With transition-state theory on r2SCAN+rVV10, we obtain for the reaction Hf(NMe2)4 → Hf(NMe2)3* + NMe2* (Hf(NMe2)4 = tetrakis(dimethylamido)hafnium) at a full inhibitor layer of benzaldehyde (bound by benzaldehyde → C7H5O* + ½ H2; 2.5 per nm²) on bare Ru(0001) (1.57 nm² cell, gas at 10 Pa) (remark: not checked against measurements; an unconfirmed saddle; the inhibitors move aside, over an unknown barrier; with estimated vibrations) a log10 of the prefactor of the reaction from the adsorbed state in s⁻¹ (250 °C) of 8.6 and a log10 of the rate constant of the reaction from the adsorbed state in s⁻¹ (250 °C) of -10.2.

With transition-state theory on r2SCAN+rVV10, we obtain for the reaction O-[C2H6ClSi]* + MoCl5 → O-MoCl4* + [C2H6ClSi]Cl at a full inhibitor layer of dichlorodimethylsilane (bound by SiMe2Cl2 + H* → SiC2H6Cl* + HCl; 2.8 per nm²), less one molecule per cell, on OH-terminated amorphous SiO₂ (4.1 OH nm⁻²) (1.45 nm² cell, gas at 10 Pa) (remark: not checked against measurements; from a constrained structure, not a true saddle; one patch of a glass that a learned potential made; the slab has a lower form; the true top may be higher; with estimated vibrations) a log10 of the prefactor of the reaction from the adsorbed state in s⁻¹ (400 °C) of 11.6 and a log10 of the rate constant of the reaction from the adsorbed state in s⁻¹ (400 °C) of 2.8.